Calculated properties

Crystal  System  Theory  Remark  Shift of the onset of the O K-edge absorption (relative to the same atom without the defect) [eV]  Shift of the centroid of the O K-edge absorption (relative to the same atom without the defect) [eV]
amorphous InGaZnO4  O atom (neighbours In at 2.12 Å (which has 4 O), Ga at 2.12 Å (6 O), In at 2.13 Å (6 O), In at 2.42 Å (6 O); 2.21 Å from the defect) at an O vacancy (charge +2; the missing O was bonded to 3 In and 1 Ga; nearest metals In at 2.1 Å, Ga at 2.3 Å, In at 2.5 Å, In at 3.0 Å and Ga at 3.3 Å)  r²SCAN with a full core hole  such values missed their lab check; a learned potential made the glass; includes a lasting rearrangement of the glass  -0.24  -0.38